DFT results

## ScTi2Nb3Mo3Ga3 (Cmm2)
r²SCAN results
mean interatomic distance between scandium and its 14 nearest neighbouring atoms: 2.984 angstrom